DFT results

| Crystal | Symmetry | Method | Electron density-of-states effective mass [m_0] | Effective density of states at the conduction band edge at 300 K [per cm³] | Energy of the next conduction band above the lowest one [eV] | Hole effective mass [m_0] | m_h* (DOS) [m_0] | Effective density of states in the valence band at 300 K [per cm³] |
|---|---|---|---|---|---|---|---|---|
| Mg2 Nb1 Pd3 Sb3 | Cc, No. 9 | DFT (r2SCAN) | 3.2 | 1.4e+20 | 0.00 | 0.75 | 1.0 | 2.6e+19 |